Zr4NbN4 in I4/m | r²SCAN | crystal density: 7.29 g/cc | energy above the lowest-energy combination of other phases: 56 meV per atom | E_coh: 7.05 eV/atom | total density of states (TDOS) at E_F: 0.33 per eV per atom
monoclinic Nb₆GeC₃ in P2₁/m | r²SCAN | K_0: 231 GPa
HfZrTi2P2 in I4mm | r2SCAN, from the optical spectrum | ω_p,intra: 3.71 eV
δ-Y2S3 in P21/m | HSE06 | calculated E_g^dir: 2.38 eV; vs measured: band gap = 2.58 eV (monoclinic)
tetragonal AlInZnTe₄ in I4̄, temperature: 300 | HSE06 | lattice thermal conductivity along the c axis at 300 K (BTE, HSE06): 5.51 W/mK
monoclinic Ga₂Ba₆O in P2₁/c | HSE06 | cell volume per atom: 39.4 Å³ per atom
orthorhombic Sm₂BaO₄ in Pnma, (001) facet | r²SCAN | E_surf: 0.84 J/m²
tetragonal LaBaO in P4/nmm, (102) facet | r2SCAN+rVV10 | work function φ: 2.66 eV
ErZrMn4Si4 in P4/mmm | r²SCAN | shear modulus G: 93 GPa | Young's modulus E: 231 GPa
orthorhombic SnZrHf₂N in Cmcm, (010) facet | r²SCAN | work function φ: 4.56 eV
orthorhombic bismuth manganite | r2SCAN+U | E_form: -1.68 eV/atom
Cu2In2Te3S in C2, (30-1) surface | r2SCAN+rVV10 | E_surf: 0.53 J/m²
orthorhombic Y₃CBi in Cmmm | rev-vdW-DF2 | cell volume per atom: 23.9 Å³ per atom
RbAg2AsS4 in I-42m | HSE06 | calculated E_g^dir: 2.09 eV
TiVO4 in I41md | r2SCAN+U | E_form: -2.86 eV/atom
monoclinic In₂BaP₂ in P2₁/m | HSE06 | magnetization M: 0.00 μB per atom
cubic IrMo₃ in Pm3̄n, (211) facet | PBEsol | E_surf: 3.14 J/m²
InGeSe in R-3m | Boltzmann equation in r2SCAN+rVV10 | proportion of κ_L due to wave-like phonon tunnelling at 300 K (Boltzmann equation, r2SCAN): 0.37 % | lattice thermal conductivity along the least conductive direction at 300 K (BTE, r2SCAN): 1.93 W/mK | average phonon linewidth-to-frequency ratio at 300 K from the Boltzmann transport equation with r2SCAN: 0.59 % | average lattice thermal conductivity at 300 K (r2SCAN+rVV10): 11.5 W/mK
Cu2CdGeSe3S in Cm | derived from AMSET without the carriers' screening of phonons (r2SCAN's bands fitted to HSE06's, with spin-orbit coupling), and from the phonons' Boltzmann equation (r2SCAN) | maximum figure of merit zT under electron doping at 300 K based on the computed lattice thermal conductivity: 0.0446
orthorhombic Ga₄Ca₂Si₅O₁₈ in Cccm | r²SCAN | mean sound velocity (Debye average): 4.21 km/s | highest acoustic velocity v_max over all propagation directions: 8.36 km/s | slowest speed of sound in any crystal direction: 3.33 km/s | polycrystalline acoustic impedance: 22.9 MRayl | Cahill minimum thermal conductivity κ_min at 300 K: 1.12 W/mK
orthorhombic GdLa₂O₃ in Immm | r²SCAN | magnetization M: 0.00 μB per atom
barium tetragermanate-type BaSi₄O₉ in P321 | G0W0 with the Bethe-Salpeter equation (from r2SCAN) | calculated optical band gap (G0W0-BSE): 7.15 eV | lowest zero-momentum exciton energy E_X (G0W0/BSE): 7.15 eV | calculated exciton binding energy E_b accounted for in the optical band gap: 0.73 eV
Na4CuO3 in Cc | Boltzmann equation in r2SCAN+U | relative contribution of phonon coherences to the lattice thermal conductivity at 300 K (BTE, r2SCAN+U): 51.00 % | mean relative phonon linewidth at 300 K (r2SCAN+U): 7.5 %
monoclinic Pt₈PdTc₂ in C2/m | r²SCAN | E_form: -0.14 eV/atom
orthorhombic Ga₃Ni₄Sc₂ in Cmce, (011) facet, no spin | r²SCAN | E_surf: 1.66 J/m²
MgNiIn4 in I4/mcm, (102) surface, no spin | r2SCAN+rVV10 | E_surf: 0.81 J/m²
BaRhCd in Pnma, (210) surface | r²SCAN | E_surf: 0.62 J/m²
rhombohedral Zr₂Y₂N₃ in R3̄m, spin-orbit: if heavy | linear response in r2SCAN | electron-phonon coupling strength from r²SCAN with any correction for spin-orbit interaction: 0.64
monoclinic TiCrLaCaO₆ in Pc | HSE06, on the structure from r2SCAN, of the electrons alone, at long wavelengths | birefringence δ: 0.009 | refr. index: 2.228
ScAl3N4 in Cm | GW (G₀W₀@r2SCAN) | calculated bandgap energy: 5.43 eV
orthorhombic ZnMgTe₂ in Pmn2₁ | r2SCAN+rVV10 | K_0: 45 GPa
LaHf2Ir2 in I4/mmm | r²SCAN | E_form: -0.90 eV/atom